Calculated properties

crystal	symmetry	system	method	band gap of the bands used, in HSE06 with spin-orbit coupling [eV]
chalcopyrite BeSnAs2	-	-	r2SCAN's bands fitted to HSE06's (with spin-orbit coupling)	1.14
ZnInAsS	R3m	-	r2SCAN's bands fitted to HSE06's (with spin-orbit coupling)	0.77
GeSi2S6	C2/c	-	r2SCAN's bands fitted to HSE06's (with spin-orbit coupling)	2.80
RbAgHfTe3	P2_1/m	-	r2SCAN's bands fitted to HSE06's (with spin-orbit coupling)	0.59
chalcopyrite AgInTe2	-	-	r2SCAN's bands fitted to HSE06's (with spin-orbit coupling)	0.78
orthorhombic ZnSiN2	Pna21	-	r2SCAN's bands fitted to HSE06's (with spin-orbit coupling)	4.85
CuMgInTe3	Cm	-	r2SCAN's bands fitted to HSE06's (with spin-orbit coupling)	1.19
InSiTe3	R-3	temperature: 600, bands: hse06, carriers: electrons, doping: 19	r2SCAN's bands fitted to HSE06's (with spin-orbit coupling)	1.10
Mg3SeS2	Cc	-	r2SCAN's bands fitted to HSE06's (with spin-orbit coupling)	4.01
stannite CuZn2GaSe4	I-42m	-	r2SCAN's bands fitted to HSE06's (with spin-orbit coupling)	1.77
SrBi2O6	P-31m	-	r2SCAN's bands fitted to HSE06's (with spin-orbit coupling)	2.84
Sr3Al2O6	I4/mmm	-	r2SCAN's bands fitted to HSE06's (with spin-orbit coupling)	3.68
BeCdSn2P4	I-4	-	r2SCAN's bands fitted to HSE06's (with spin-orbit coupling)	1.58
Na3Cd2Cl7	Cmc2_1	-	r2SCAN's bands fitted to HSE06's (with spin-orbit coupling)	4.55
zircon-type ScVO4	-	-	r2SCAN's bands fitted to HSE06's (with spin-orbit coupling)	4.16
ordered In0.75Al0.25P	P-43m	-	r2SCAN's bands fitted to HSE06's (with spin-orbit coupling)	2.04